{"formula": "Ti3Co2Cu", "sg": "P-3m1, #164", "xc": "PET-OMat-S (machine-learned potential)", "lowest Γ-point phonon frequency excluding acoustic modes (imaginary reported as negative) [cm⁻¹]": 48.95}
{"formula": "CsAuTe2Se", "sg": "C2/c, #15", "xc": "r²SCAN+D4+SOC", "V/N [Å^3/atom]": 36.5}
{"formula": "BeMgCd2Te3Se", "sg": "Cm", "xc": "r2SCAN", "volumetric mass density [g/cm³]": 5.040, "mean NN distance [Å]": 2.511, "lattice parameter a [Å]": 8.745, "unit-cell parameter b [Å]": 8.798, "unit cell dimension c [Å]": 6.165, "lattice angle β of the conventional cell [degrees]": 90.70}
{"formula": "ScHf3N4", "sg": "Cmmm, #65", "xc": "r2SCAN", "electronic DOS in a window of about ±0.2 eV centered on the Fermi energy [states/eV per atom]": 0.266}